{"formula": "NaAlPoTe", "sg": "Ima2", "xc": "r2SCAN", "average electron effective mass [m_e]": 0.29}
{"formula": "SrCaZnTe3", "sg": "Cmcm", "xc": "r2SCAN", "average electron effective mass [m_e]": 0.36}
{"formula": "orthorhombic Sn₃ZnO₄", "sg": "Amm2", "xc": "r2SCAN+D3(BJ)", "average electron effective mass [m_e]": 0.35}
{"formula": "rhombohedral Na₃CrH₆", "sg": "R3̄", "xc": "r2SCAN", "average electron effective mass [m_e]": 0.89}
{"formula": "orthorhombic Ga₅Sb₃Se₃", "sg": "Pmm2", "xc": "r2SCAN", "remark": "doubtful", "average electron effective mass [m_e]": 0.19}
{"formula": "rhombohedral Sn₂Cd₃STe₄", "sg": "R3m", "xc": "rMS-RPBEl", "remark": "doubtful: the gap is so narrow that the bands may be inverted", "average electron effective mass [m_e]": 0.20}
{"formula": "tetragonal ordered MgS₀.₂Te₀.₈", "sg": "I4̄m2", "xc": "r2SCAN", "average electron effective mass [m_e]": 0.27}
{"formula": "rhombohedral rubidium dibromoiodate", "sg": "R3̄m", "xc": "MS1", "average electron effective mass [m_e]": 1.01}